DFT results

formula; space group; case; functional; remark; work function Φ [eV]
Ti₃In₃Al₂; -; (10-10) film, around 13 Å in thickness, indices relative to the ordered structure's axes; GGA-PBEsol; -; 3.9
CrPd₄Au₄; I4/mmm, no. 139; (100) surface, 8.4 Å slab; GGA-PBEsol; not the ground state; 4.9
Fe₄Ni₅; I4/mmm, no. 139; (100) surface, 3.8 Å slab; r²SCAN; -; 4.0
LaPd4Ge2; P42/mnm; (001) surface, 7.9 Å film; WC; -; 3.8
Ti2Sn; -; (10-10) film, about 8 Å thick, with Ga for the outermost Sn; r²SCAN; doubtful; 4.0
V₂MoFe; Fm3̄m, no. 225; (110) surface, 6.2 Å slab; HSE; -; 4.8
TaIr₂Ga; I4/mmm, no. 139; (100) surface, 8.0 Å slab; GGA-PBEsol; -; 4.9
Zr₂PdGe₂; P4/mbm, no. 127; (100) surface, 13.2 Å slab; r²SCAN; -; 3.4